DFT results

We ran transition-state theory on HSE06-D3(BJ)//r²SCAN+rVV10 on the reaction [C6H4N3]* + MoO2Cl2 → Cl* + [C6H4N3]MoO2Cl at a full inhibitor layer of benzotriazole (bound by benzotriazole + OH* → C6H4N3* + H2O; 2.1 per nm²) on amorphous SiO2 with 4.1 OH per nm² (1.45 nm² cell, gas at 10 Pa) (remark: not checked against measurements; an unconfirmed saddle; one patch of a glass that a learned potential made; the slab has a lower form; with estimated vibrations) and found that its log10 of the net rate per site in s⁻¹ at 250 °C, for this reaction in the absence of competing ones is -2.3, its log10 of the net rate per site in s⁻¹ at 400 °C, for this reaction in the absence of competing ones is -1.8 and its log10 of the net rate per site in s⁻¹ at 550 °C, for this reaction in the absence of competing ones is -1.5.